{"formula": "tetragonal HoMnGa3", "sg": "P4/mmm, no. 123", "xc": "DFT (PBE)", "unit cell dimension a [Å]": 6.408, "lattice constant c [Å]": 6.483}